According to rev-vdW-DF2, cyclo[C(C(C)(CH))CCC(CH3)(O)CHCH](ads) → cyclo[C(C(C)2)CCC(CH3)(O)CHCH](ads) + H(ads) on Ru(10-11) (remark: this method missed its lab check) has an activation barrier from the adsorbed reactant of 0.93 eV. At the r²SCAN+rVV10 level, w-ZnO:Be with Be at 4.17% of cation sites (zero stress, one Zn46Be2O48 SQS supercell, best unconstrained minimum-energy path found for switching 48 f.u.) shows a volume per cation site (at the transition state) of 23.39 Å³, a c/a ratio (at the transition state) of 1.613 and a theoretical band gap (at the transition state) of 1.33 eV. According to r²SCAN+rVV10, a free-standing (110) slab of polar orthorhombic (Pca21) ZrO2 with 8 cation layers (c as polar axis, peroxo groups on both surfaces from 1 additional O per 37 Å² on each) (remark: not checked against measurements) has a surface stress along the cell's 5.08 Å edge (positive if tensile) of -3.03 N/m, a surface stress perpendicular to the cell's 5.08 Å edge (positive if tensile) of 1.58 N/m and a magnitude of the shear surface stress along the cell's 5.08 Å edge of 0.02 N/m. At the B2GP-PLYP-D3(BJ)//ωB97X-D3(BJ) level, the gas-phase ion-pair formation e⁻ + InMe2(SiH3) → InMe2⁺ + SiH3⁻ + e⁻ (remark: not checked against measurements) shows a thermochemical threshold energy at 0 K of 7.19 eV. According to transition-state theory on r²SCAN+rVV10, the reaction O-H* + O-Hf(C5H5)(NMe2)2* → (O)2Hf(C5H5)(NMe2)* + HNMe2 (later ligand exchange; following O-H* + HfCp(NMe2)3 → O-Hf(C5H5)(NMe2)2* + HNMe2; the grafted Hf is bonded to two O of the surface) on hydroxylated HfO2 (monoclinic) (-111), 2.3 terminal + 2.3 bridging OH/nm^2 (surface cell area 1.31 nm²) (remark: this method missed its lab check on barriers; a higher saddle may lie on the way) has a log10 of the rate constant of crossing the barrier in s⁻¹ (100 °C) of 2.9, a log10 of the rate constant of crossing the barrier in s⁻¹ (200 °C) of 5.1, a log10 of the rate constant of crossing the barrier in s⁻¹ (300 °C) of 6.6 and a log10 of the rate constant of crossing the barrier in s⁻¹ (400 °C) of 7.7. At the PBEsol level, Bi segregated at the Σ5 (310)[001] symmetric tilt grain boundary in fcc Au (0.54 nm² per solute atom) (remark: only its sign in r2SCAN was checked against measurements) shows a Rice-Wang change in the work of separation per solute atom (negative if embrittling) (solute at its most stable site on either fracture surface) of -0.70 eV. According to r²SCAN+rVV10, β-Si3N4(0001) with 6.0 NH2 and 6.0 NH per nm², after adsorbing 5.3 HCl per nm² (1.50 nm² cell) has a number of broken back bonds in the cell of 0.0. According to r²SCAN-D4//ωB97X-D3(BJ), the gas-phase dissociation BF3(OMe2) → BF2(OMe2) + F (remark: not checked against measurements) has a bond dissociation energy at 0 K of 7.22 eV. At the transition-state theory on r²SCAN+rVV10 (no better than guessing on published processes) level, the initial uptake of tricarbonyl(trimethylenemethane)ruthenium after the inhibitor (dimethylamino)trimethylsilane (100 Pa; a full layer wherever it stays) on bare Ru(0001) versus amorphous SiO2 with 4.1 F per nm² (precursor supplied at 10 Pa) (remark: this method missed its lab check on sticking probabilities; first steps on ideal surfaces, not a film's selectivity; one patch of a glass that a learned potential made; the slab has a lower form; this approach missed its lab check on selectivity; uptake on Ru(0001) is rough; uptake on fluorinated SiO2 is rough) shows a log10 of the uptake rate on Ru(0001) over that on fluorinated SiO2 (150 °C) of 6.8, a log10 of the uptake rate on Ru(0001) over that on fluorinated SiO2 (250 °C) of 5.1 and a log10 of the uptake rate on Ru(0001) over that on fluorinated SiO2 (350 °C) of 4.0. At the transition-state theory on rev-vdW-DF2//r²SCAN+rVV10 level, the reaction [C4H10O3P]* + Ru(tmm)(CO)3 → [C4H10O3P]Ru(tmm)(CO)2* + CO (Ru(tmm)(CO)3 = tricarbonyl(trimethylenemethane)ruthenium) at a full inhibitor layer of butylphosphonic acid (bound by BuPO3H2 → PC4H10O3* + H*; 3.8 per nm²), less one molecule per cell, on clean C54-TiSi2(001) surface (cell footprint 1.57 nm², gas pressure set to 10 Pa) (remark: not checked against measurements; an unconfirmed saddle; the slab has a lower form; with estimated vibrations) shows a Arrhenius activation energy of the reaction from the adsorbed state (250 °C) of 1.75 eV, a log10 of the rate constant of the reaction from the adsorbed state in s⁻¹ (250 °C) of -5.4, a log10 of the reverse rate constant in s⁻¹ (250 °C) of 8.5 and a log10 of the reaction probability per collision (250 °C) of -18.9. At the ωB97M-V//ωB97X-D3(BJ) level, the gas-phase dissociative ionization e⁻ + Hacac → CH3C(OH)CHCO⁺ + CH3 + 2 e⁻ (parent molecule: acetylacetone (enol)) shows a thermochemical threshold energy at 0 K of 9.97 eV. According to HSE06, B on Ge's site next to interstitial H in zinc-blende SiGe (space group F-43m) (an ordered alloy, charge -1, spin 1/2, about C3v symmetry, nucleus: B with 1 H at 1.32 Å and 3 Si at 2.05 Å, part of the defect, 3.06 Å from the atom with the most spin) (remark: this charge is never the stable one; probably depends on the cell's size; in a test radical the isotropic part was over 25% off the all-electron value) has a principal ¹¹B hyperfine value (smallest in size) of 64.7 MHz, a principal ¹¹B hyperfine value (middle in size) of 64.7 MHz, a principal ¹¹B hyperfine value (largest in size) of 87.3 MHz and a core-polarization part of the isotropic ¹¹B hyperfine coupling of -8.75 MHz. According to transition-state theory with Eckart tunneling on ωB97M-V//ωB97X-D3(BJ), the gas-phase insertion SiCl4 + SiCl2 → Si2Cl6 (remark: this method missed its lab check on rates; may be far slower at low pressure) has a log10 of the rate constant in cm³ molecule⁻¹ s⁻¹ (100 °C, high-pressure limit) of -23.0, a log10 of the rate constant in cm³ molecule⁻¹ s⁻¹ (200 °C, high-pressure limit) of -21.2, a log10 of the rate constant in cm³ molecule⁻¹ s⁻¹ (300 °C, high-pressure limit) of -20.1 and a log10 of the rate constant in cm³ molecule⁻¹ s⁻¹ (400 °C, high-pressure limit) of -19.2. At the r²SCAN-D4//ωB97X-D3(BJ) level, the reaction TeHI(g) + e⁻ → TeH⁻(g) + I(g) (remark: not checked against measurements) shows a thermochemical threshold energy at 0 K of -0.41 eV. According to LAK on r²SCAN geometries, a Zn atom (bonded to 5 O; 3.49 Å from the defect) at interstitial H (charge +1; as a hydroxyl; nearest metals Zn at 2.3 Å, In at 2.6 Å, In at 2.7 Å, In at 2.8 Å and In at 2.9 Å) in amorphous mixed oxide of indium, gallium and zinc in the atomic proportions 5:1:3 (remark: such values missed their lab check; a learned potential made the glass) has a quadrupole coupling C_Q of ⁶⁷Zn of -10.8 MHz. According to PBEsol ΔSCF on r²SCAN+rVV10 geometries, a C atom (in C8H13HfO; bonded to 3 H and C) of the adsorbed product of the step O-H* + Hf(MeCp)2Me(OMe) → O-Hf(MeCp)Me(OMe)* + MeCpH on (101) surface of α-cristobalite SiO2 with a single-silanol density of 4.9 nm⁻² (θ = 0.61 nm⁻²) (remark: not checked against measurements; the product may have lower forms) has a core-level C 1s binding-energy shift (relative to C bonded to 3 H and C in gaseous Hf(MeCp)2Me(OMe)) of 0.36 eV. According to HSE06 ΔSCF on r²SCAN+rVV10 geometries, a surface Al atom (bonded to 3 N, and to F of the adsorbate; 0.1 Å above the adsorbate-free surface's top heavy atom; Al-N 1.84 to 1.91 Å, Al-adsorbate F 1.71 Å; one of 2 alike) beside reacted WF6 (split into F4W (on Al and N) and 2 × F (on Al)) on clean AlN(10-10) (θ = 1.08 nm⁻²) (remark: its lab check passed, but had no case like this; other products may be lower) has a core-level Al 2p3/2 binding-energy shift (relative to the substrate's own line) of 1.01 eV. According to PBE0-D3(BJ)//ωB97X-D3(BJ), gaseous MoMe⁻ (quintet, anion of: methylmolybdenum) has an electronic energy of the septet relative to the quintet of 0.14 eV. According to PBEsol ΔSCF on r²SCAN geometries, F on O's site next to P on Si's site in Si2N2O (space group Cmc21) (charge -2, atom: Si with 1 F at 1.59 Å and 3 N at 1.71 to 1.72 Å, 1.6 Å from the defect) (remark: such values missed their lab check; the frozen core may make Si's shifts 10 to 20% too large) has a core-level Si 2p binding-energy shift (relative to the perfect crystal) of -0.72 eV. According to HSE06, an isolated Ti adatom on a freestanding 2H-phase MoS2 monolayer biaxially stretched by 4% (remark: a charge is only barely stable; such values missed their lab check) has a transition level above valence band (+2/+1) of 0.07 eV, a transition level below conduction band (+2/+1) of 1.22 eV and a transition level relative to the vacuum level (+2/+1) of -6.09 eV. According to r²SCAN+rVV10, the reaction Hf-O + H2 → Hf-H + H-O of one molecule with one Hf-O bond in amorphous HfSiO4 (at one 2.24 Å bond picked as typical, with the attacked Hf bonded to 6 O, and the leaving O to 1 Si and 2 Hf at angles of 104° and 127° to the bond) (remark: barely checked against measurements; a learned potential made the glass; probably about 0.2 eV too low, to judge by coupled cluster on molecules; the search is unsure in glasses with a metal; the attacked bond doesn't fully break) has a transition-state energy (relative to the free gas and the empty glass) of 2.10 eV and an activation barrier (from the molecule's lowest state beside the bond) of 2.18 eV. At the a collision-limit estimate on ωB97M-V//PBE0-D3(BJ) level, the gas-phase reaction Pt(dmp)2 → Pt(dmp) + dmp (dmp: 3-dimethylaminopropyl) (remark: not checked against measurements) shows a log10 of an upper bound on the high-pressure rate constant in s⁻¹ (200 °C) of -23.6, a log10 of an upper bound on the high-pressure rate constant in s⁻¹ (300 °C) of -15.4 and a log10 of an upper bound on the high-pressure rate constant in s⁻¹ (400 °C) of -9.7. According to r²SCAN with spin–orbit coupling, hexagonal PbTaS2 (space group P63/mmc, no. 194) (structure optimized with r2SCAN) has a mean Fermi velocity of 7.98 ×10⁵ m/s. At the r²SCAN-D4//ωB97X-D3(BJ) level, bond scission in a free Fe(CO)4(OH2) molecule to form Fe(CO)3(OH2) and CO (remark: not checked against measurements; the double hybrid and the other functionals disagree) shows a bond dissociation energy at 0 K of 1.32 eV.